DFT results

formula; space group; theory; result
Ca3S2Br2; R-3m; r²SCAN+rVV10; total magnetic moment per atom 0.00 μB per atom
W2TlCl7; P42/mmc; r²SCAN+U+rVV10; "largest site-resolved magnetic moment 1.89 μ_B; spontaneous magnetization 0.00 T; magnetic energy difference ΔE = E_other − E_FM (lowest-energy other order) -115 meV per magnetic atom"